Calculated properties

Q: What does r2SCAN meta-GGA give for Ca2Pt2Cd (space group Immm)?
A: The density is 8.689 g/cm³, the average distance from each atom to its closest neighbor is 2.816 Å, the length of lattice vector a is 4.432 Å, the lattice parameter b is 5.891 Å, the cell parameter along the c axis is 8.531 Å and the ⟨dNN⟩ (Cd site, 4-fold coordination) is 2.746 Å.